First-principles data

Q: What does LAK on r2SCAN geometries give for an O atom (bonded to 2 In and 1 Ga at 1.83 to 2.23 Å) in amorphous InGaZnO4 of low density (5.53 g/cm³) (defect-free, quenched sample 5) (remark: such values missed their lab check; a learned potential made the glass)?
A: The quadrupole coupling C_Q of ¹⁷O is 5.29 MHz.